{"formula": "a single Ir adatom at an A step (with a square microfacet) of Hf(0001)", "xc": "r2SCAN+rVV10", "remark": "this method missed its lab check on barriers; the slab's magnetism may be an artefact", "activation energy for adatom hopping on the upper terrace [eV]": 0.394, "hopping activation energy along the base of the step [eV]": 0.942, "ΔEES for the hopping mechanism, ETS(descent) − ETS(terrace) [eV]": 0.292, "ΔEES for the exchange mechanism, ETS(descent) − ETS(terrace) [eV]": 0.138}
{"formula": "Re monomer at a B step, the kind with triangular microfacets, on Re(0001)", "xc": "GGA-PBEsol", "remark": "the same calculation in r2SCAN+rVV10 missed its lab check on barriers", "activation energy for adatom hopping on the upper terrace [eV]": 0.528, "hopping activation energy along the base of the step [eV]": 0.597, "activation energy for hopping down over the step edge, starting at the upper edge [eV]": 1.468, "ΔEES for the hopping mechanism, ETS(descent) − ETS(terrace) [eV]": 0.992, "Ea for step descent by exchange (initial state at the upper step edge) [eV]": 0.762, "ΔEES for the exchange mechanism, ETS(descent) − ETS(terrace) [eV]": 0.286}
{"formula": "a single Ni adatom at an A step (with a square microfacet) of Rh(111)", "xc": "RPBE", "remark": "the same calculation in r2SCAN+rVV10 missed its lab check on barriers", "activation energy for adatom hopping on the upper terrace [eV]": 0.144, "hopping activation energy along the base of the step [eV]": 0.564, "activation energy for hopping down over the step edge, starting at the upper edge [eV]": 0.446, "ΔEES for the hopping mechanism, ETS(descent) − ETS(terrace) [eV]": 0.344, "Ea for step descent by exchange (initial state at the upper step edge) [eV]": 0.560, "ΔEES for the exchange mechanism, ETS(descent) − ETS(terrace) [eV]": 0.459}
{"formula": "Mn monomer at an A step (square microfacet) on Al(111)", "xc": "r2SCAN+rVV10", "remark": "this method missed its lab check on barriers; the adatom is metastable, as it's lower once it enters or rearranges the surface", "activation energy for adatom hopping on the upper terrace [eV]": 0.025, "hopping activation energy along the base of the step [eV]": 0.399, "activation energy for hopping down over the step edge, starting at the upper edge [eV]": 0.385, "ΔEES for the hopping mechanism, ETS(descent) − ETS(terrace) [eV]": 0.283, "Ea for step descent by exchange (initial state at the upper step edge) [eV]": 0.021, "ΔEES for the exchange mechanism, ETS(descent) − ETS(terrace) [eV]": -0.080}
{"formula": "a single Ta adatom at an A step (with a square microfacet) of Ti(0001)", "xc": "RPBE", "remark": "the same calculation in r2SCAN+rVV10 missed its lab check on barriers; the adatom is metastable, as it's lower once it enters or rearranges the surface; it may sink or react before it hops", "activation energy for adatom hopping on the upper terrace [eV]": 0.028, "hopping activation energy along the base of the step [eV]": 0.516}
{"formula": "individual Al adatom at the Zn(0001) B-step with triangular microfacets", "xc": "GGA-PBEsol", "remark": "the same calculation in r2SCAN+rVV10 missed its lab check on barriers; the adatom is metastable, as it's lower once it enters or rearranges the surface; probably depends on the cell's size", "activation energy for adatom hopping on the upper terrace [eV]": 0.005, "ΔEES for the hopping mechanism, ETS(descent) − ETS(terrace) [eV]": 0.240}
{"formula": "a single Fe adatom at a close-packed step of Nb(110)", "xc": "RPBE", "remark": "the same calculation in r2SCAN+rVV10 missed its lab check on barriers; the adatom is metastable, as it's lower once it enters or rearranges the surface; the slab's magnetism may be an artefact", "activation energy for adatom hopping on the upper terrace [eV]": 0.292, "hopping activation energy along the base of the step [eV]": 0.356, "activation energy for hopping down over the step edge, starting at the upper edge [eV]": 1.018, "ΔEES for the hopping mechanism, ETS(descent) − ETS(terrace) [eV]": 0.707, "Ea for step descent by exchange (initial state at the upper step edge) [eV]": 0.353, "ΔEES for the exchange mechanism, ETS(descent) − ETS(terrace) [eV]": 0.042}
{"formula": "Cr monomer at an A step (square microfacet) on Ag(111)", "xc": "r2SCAN+rVV10", "remark": "this method missed its lab check on barriers", "activation energy for adatom hopping on the upper terrace [eV]": 0.052, "hopping activation energy along the base of the step [eV]": 0.254, "activation energy for hopping down over the step edge, starting at the upper edge [eV]": 0.454, "ΔEES for the hopping mechanism, ETS(descent) − ETS(terrace) [eV]": 0.442, "Ea for step descent by exchange (initial state at the upper step edge) [eV]": 0.330, "ΔEES for the exchange mechanism, ETS(descent) − ETS(terrace) [eV]": 0.318}
{"formula": "Au monomer at an A step (square microfacet) on Ir(111)", "xc": "r2SCAN+rVV10", "remark": "this method missed its lab check on barriers", "activation energy for adatom hopping on the upper terrace [eV]": 0.180, "hopping activation energy along the base of the step [eV]": 0.514, "activation energy for hopping down over the step edge, starting at the upper edge [eV]": 0.088, "ΔEES for the hopping mechanism, ETS(descent) − ETS(terrace) [eV]": -0.166}
{"formula": "Co monomer at an A step (square microfacet) on Pd(111)", "xc": "GGA-PBEsol", "remark": "the same calculation in r2SCAN+rVV10 missed its lab check on barriers; the adatom is metastable, as it's lower once it enters or rearranges the surface", "activation energy for adatom hopping on the upper terrace [eV]": 0.140, "hopping activation energy along the base of the step [eV]": 0.659, "activation energy for hopping down over the step edge, starting at the upper edge [eV]": 0.637, "ΔEES for the hopping mechanism, ETS(descent) − ETS(terrace) [eV]": 0.554, "Ea for step descent by exchange (initial state at the upper step edge) [eV]": 0.156, "ΔEES for the exchange mechanism, ETS(descent) − ETS(terrace) [eV]": 0.072}
{"formula": "a single Pd adatom at a B step (with a triangular microfacet) of Cu(111)", "xc": "RPBE", "remark": "the same calculation in r2SCAN+rVV10 missed its lab check on barriers", "activation energy for adatom hopping on the upper terrace [eV]": 0.039, "hopping activation energy along the base of the step [eV]": 0.346, "activation energy for hopping down over the step edge, starting at the upper edge [eV]": 0.622, "ΔEES for the hopping mechanism, ETS(descent) − ETS(terrace) [eV]": 0.542, "Ea for step descent by exchange (initial state at the upper step edge) [eV]": 0.119, "ΔEES for the exchange mechanism, ETS(descent) − ETS(terrace) [eV]": 0.039}